the Al-terminated θ-CuAl2(110) / 7 atomic planes of N-terminated rock-salt TaN(111) / Al-terminated θ-CuAl2(110) junction (listed from the bottom up, matched at 3:7:3 surface cells, strained by up to 2.1%, each crystal's close-packed rows turned from the last one's by 17° then 17°) was studied in r²SCAN (remark: this method missed its lab check; an idealized interface; a layer is distorted or partly rebuilt; counted to the lower form of the bare face), where its work of adhesion (between the lower CuAl2 and the TaN) equals 0.91 J/m² and its work of adhesion (between the TaN and the upper CuAl2) equals 0.95 J/m².